Computed values

formula & symmetry & system & theory & remark & ω$_{max}$(Γ) [cm⁻¹] \\
\hline
Ti$_{3}$Pd$_{5}$ & P4/mmm & +1.6% equibiaxial strain in (110) & PET-MAD-S 1.6 (machine-learned potential) & without LO-TO splitting & 228 \\